DFT results

[PBEsol+DMFT] VW (#129), (0 0 1) face, 12.2 Å film: largest paramagnetic-state d-shell local moment at long times = 0.209 μB, highest instantaneous on-site magnetic moment of the d electrons = 1.846 μB, quasiparticle mass renormalisation = 1.107
[PBEsol+DMFT] Sr2CuNiGeSi (Pmm2): largest paramagnetic-state d-shell local moment at long times = 0.062 μB, highest instantaneous on-site magnetic moment of the d electrons = 0.972 μB, quasiparticle mass renormalisation = 1.094
[PBEsol+DMFT] MnPt₃O₆ (#65) (remark: not the ground state): largest paramagnetic-state d-shell local moment at long times = 4.855 μB, highest instantaneous on-site magnetic moment of the d electrons = 4.870 μB
[PBEsol+DMFT] Fe2GaAl (Fm-3m), neutral Ga vacancy, 32-atom cell: largest paramagnetic-state d-shell local moment at long times = 1.378 μB, highest instantaneous on-site magnetic moment of the d electrons = 2.091 μB
[PBEsol+DMFT] CrAlB (#10): largest paramagnetic-state d-shell local moment at long times = 0.241 μB, highest instantaneous on-site magnetic moment of the d electrons = 1.871 μB, quasiparticle mass renormalisation = 1.235
[PBEsol+DMFT] Fe₃AlGe (#166), (101̄1) face, 4.2 Å film: largest paramagnetic-state d-shell local moment at long times = 1.790 μB, highest instantaneous on-site magnetic moment of the d electrons = 2.296 μB
[PBEsol+DMFT] SrCu₃O₄ (#65): largest paramagnetic-state d-shell local moment at long times = 0.472 μB, highest instantaneous on-site magnetic moment of the d electrons = 0.910 μB, quasiparticle mass renormalisation = 3.433
[PBEsol+DMFT] BaFe₂F₈ (#5), point defect Cl_F (site 2 of 4), 1 in 24: largest paramagnetic-state d-shell local moment at long times = 4.810 μB, highest instantaneous on-site magnetic moment of the d electrons = 4.828 μB